Calculated properties

## film of TaC(100) on As2Te3(001)
r2SCAN+rVV10 results
remark: this method failed a lab check: work of separation
work of separation per unit area: 0.956 J/m²

## In0.25Ga0.75As/In0.375Ga0.625As on In0.3125Ga0.6875As(001)
HSE06+SOC results
conduction band offset ΔEc (positive if lower in In0.25Ga0.75As): -0.0678 eV
valence band offset ΔEv (positive if lower in In0.375Ga0.625As): -0.00509 eV
calculated band gap Eg of In0.25Ga0.75As: 0.829 eV
calculated band gap Eg of In0.375Ga0.625As: 0.756 eV

## Ti3InN(100)/Bi2O2Te(103) interface
r2SCAN+rVV10 with HSE06 band edges results
remark: this method failed a lab check: a barrier's change between two metals on one substrate
hole barrier height: 0.456 eV

## interface between amorphous Ba2P2O7 and GaN
r2SCAN with hybrid band edges results
remark: a learned potential made the glass; this method failed a lab check: barrier for electrons
conduction-edge offset (Ba2P2O7 relative to GaN): 2.40 eV